Calculated properties

VCoRu₃Al₃ (R3̄m); r2SCAN, from the Fermi surface; average plasma frequency ωp 3.97 eV
Sc₂Hf₃Ir₃Cu₂Sn₂Sb₃ (R3m); HSE06 hybrid DFT; calculated band-gap energy 0.49 eV